With r2SCAN on HSE06 geometries, we obtain for Re on Si's site in β-Si3N4 (P63/m) (charge +1, spin 1, about Cs symmetry, nucleus: Re with 4 N at 1.85 to 1.94 Å, part of the defect and with the most spin) (remark: transition-metal guests' couplings missed their lab check; the orbital term is left out, and may be large) an axial ¹⁸⁷Re hyperfine coupling b (A∥ = a + 2b) of 62.3 MHz.